Computed values

Task: estimate the HSE06 result for InGaAl2N4 in I-42m (-2.4% (001) biaxial strain).
Answer: calculated smallest direct gap 3.210 eV

Q: What does PBEsol0 give for Sc4InAl2N7 in R3m?
A: The calculated smallest direct gap is 3.503 eV.

Q: What does r²SCANh give for MgGa2S3Se in P1 (on the lattice of CdGa2S3Se)?
A: The calculated smallest direct gap is 3.603 eV.

Q: What does B3LYP give for BaAg2Se2 in I4/mmm?
A: The calculated smallest direct gap is 1.916 eV.

Task: estimate the HSE06 result for V2MoO8 in Cmm2 (-2.25% uniaxial strain along [010]).
Answer: calculated smallest direct gap 2.734 eV

Task: estimate the DD-r²SCANH result for Ge2As2S5 in P-3m1.
Answer: calculated smallest direct gap 0.777 eV

Q: What does vdW-DF3-opt2 give for Al6P2AsSb3 in P3m1 (-1.5% (11-20) biaxial strain) (remark: doubtful: the gap is so narrow that the bands may be crossed or inverted)?
A: The calculated smallest direct gap is 0.116 eV.

Q: What does HSE06 give for Cu3P in Pm-3m?
A: The calculated smallest direct gap is 1.442 eV.